First-principles data

We ran HSE on Sr2Cd4AlInSi2 in C2 (with the lattice vectors of Sr2Zn4AlInSi2) and found that its density of states within about 0.2 eV of the Fermi energy is 0.182 states/eV per atom.

We ran HSE on In2CF2 in P-3m1 and found that its theoretical band gap is 0.39 eV.